DFT (PBE) run on PrPt2B [P6222] (remark: 4f moments left out) finished: net spin moment = 0.00 μ_B/atom
DFT (r2SCAN) run on LiB₂F₇ [P-1, no. 2] finished: modulus of elasticity in shear = 13 GPa, Young modulus = 29 GPa